| formula | space group | functional | result |
|---|---|---|---|
| Be4Te3Se | Amm2 | r²SCAN | mean distance from Te to its 4 nearest neighbours 2.437 Å |
| ordered Cd0.25Hg0.25Zn0.5Te0.25Se0.75 | #8 | HSE06 | mean distance from Te to its 4 nearest neighbours 2.684 Å; mean distance from Se to its 4 nearest neighbours 2.595 Å |
| Ag2HgSnS2Te2 | C2 | r²SCAN | mean distance from Te to its 4 nearest neighbours 2.807 Å |
| MgCd3Te3S | Cm | HSE06 | mean distance from Te to its 4 nearest neighbours 2.823 Å; mean distance from S to its 4 nearest neighbours 2.557 Å |
| PbCd5Te3S3 | #1 | PBEsol | mean distance from Te to its 4 nearest neighbours 2.865 Å |
| Cu2HgSiSTe3 | #8 | r²SCAN | mean distance from Te to its 4 nearest neighbours 2.635 Å |
| BeZn3S2TeSe | #38 | r²SCAN | mean distance from Te to its 4 nearest neighbours 2.513 Å |
| Cd2HgSe2Te | #8 | r²SCAN | mean distance from Te to its 4 nearest neighbours 2.819 Å |